Computed values

Task: estimate the rev-vdW-DF2 result for the reaction Mo(NH3)Cl* → MoCl* + NH3* on Mo/N-terminated β-Mo2N(001).
Answer: Mo-N bond length in the transition state (breaking bond) 2.59 angstrom, imaginary frequency of the transition state (magnitude, rigid slab) 187 cm-1, Bader charge on the adsorbate in the transition state (net) -0.23 e and zero-point vibrational energy correction to the forward reaction barrier -0.06 eV

Q: What does rev-vdW-DF2 give for MoO(N(CH$_{3}$)$_{2}$)* decomposition to MoO* and N(CH$_{3}$)$_{2}$* over Mo(321)?
A: The Mo-N bond length in the transition state (breaking bond) is 2.75 angstrom, the imaginary frequency of the transition state (magnitude, rigid slab) is 216 cm-1, the Bader charge on the adsorbate in the transition state (net) is -1.24 e and the zero-point vibrational energy correction to the forward reaction barrier is -0.04 eV.